Formula	Symmetry	Functional	Alloy formation enthalpy from the Immm parent compounds Mg<sub>2</sub>ZnO<sub>3</sub> and Mg<sub>2</sub>CdO<sub>3</sub> [meV atom⁻¹]
CdMg<sub>4</sub>O<sub>6</sub>Zn	No. 12	PBEsol	7.457